First-principles data

DFT (PBEsol) run on CoMnB₂ (Pmc2₁, no. 26), under 2 GPa finished: cell length a = 2.992 angstrom, lattice parameter b = 3.946 angstrom, unit-cell edge length c = 5.262 angstrom, mass per unit volume = 7.243 g/cm3, average nearest-neighbor distance ⟨dNN⟩ = 1.952 angstrom, minimum first-shell distance around Co = 2.081 angstrom
r2SCAN+D3(BJ) run on LuSe₅ (Cmcm, no. 63), under biaxial strain of -3% in the (010) plane finished: cell length a = 3.743 angstrom, lattice parameter b = 15.01 angstrom, unit-cell edge length c = 10.85 angstrom, mass per unit volume = 6.212 g/cm3, average nearest-neighbor distance ⟨dNN⟩ = 2.583 angstrom, minimum first-shell distance around Se = 2.407 angstrom